* MoCo₂Pt(1 0 0) surface [I4̄m2], 5.5 Å thick film: PBEsol+DMFT largest screened d-shell local moment in the paramagnetic phase 1.486 Bohr magnetons, largest unscreened (instantaneous) d-shell local moment 1.899 Bohr magnetons, quasiparticle mass enhancement factor m*/mb 3.224
* CdAl4Sb4Se [Cm]: B1WC median ħω of optical transitions 4.423 eV
* tungsten hemiboride [I4/mcm], Ga_{W}, 1 out of 16: GGA-PBEsol density of states N(E) averaged over approximately EF ± 0.4 eV 0.489 states/eV per atom
* rock-salt NbC [Fm-3m], Ag substituting for Nb, 1 in 16: SG4 energy of substitution 6.49 eV
* 4Hb-TaSe2 [P63/mmc], Cl substituting for Se (site 1 of 2), 1 in 24: BEEF-vdW (remark: doubtful: it includes the strain energy of another functional's geometry) energy of substitution -0.64 eV
* CaPtAuAl₂ [P4/nmm]: PET-OMAD-S (machine-learned potential) softest optical mode frequency at q = 0 (negative if unstable) 41.76 1/cm
* Cs₃KNa₂As₂ [C2/m]: r²SCAN calculated energy gap 0.38 eV
* Sc3Cu2Al [P4/mmm], (101) surface, 12.3 Å film: GGA-PBEsol surface energy γ 1.74 J m⁻²
* Hf₂FePdCu₂Al₂ [Pmm2], Vac_{Al}⁰, 32-atom cell, chemical potentials of the pure elements: r²SCAN defect formation enthalpy ΔHf 3.52 eV
* Fe₂Pt₃Ni₃ [F222]: HSEsol (remark: doubtful: the cells may be in different spin or electronic states, so their differences needn't come from the stated change) density of states N(E) averaged over approximately EF ± 0.4 eV 0.244 states/eV per atom, degree of spin polarisation around EF -30.75 %
* Ni₈Sb [I4/mmm], Vac_{Ni}⁰ (next to 10 Ni and 2 Sb), cell size N_atoms = 27: r²SCAN mean outward relaxation of the nearest neighbours around the defect -0.022 Å, maximum displacement of a host atom from its unrelaxed position 0.099 Å
* MgCu₂SnSe₄ [P4̄2m], S_{Se}, 1 out of 16: HSE (remark: doubtful: it includes the strain energy of another functional's geometry) energy of substitution -0.14 eV
* monoclinic zinc tungsten oxide, H_{O} (3-fold site), 1 out of 16: GGA-PBEsol (remark: doubtful: the moment doesn't fit the electron count, so bands are partly filled on this k-mesh) total magnetization of the cell 0.895 Bohr magnetons, largest atomic spin magnetic moment 0.234 Bohr magnetons
* Ta₂V₂C₃ [C2/m]: GGA-PBEsol bulk modulus 252 GPa
* YSc2InN [P2/m], W substituting for Sc, 1 in 12: GGA-PBEsol energy of substitution 2.70 eV
* Na₂PdH₆(1 1 1) surface [Fm3̄m], 4.2 Å thick film: r²SCAN calculated direct band gap 4.274 eV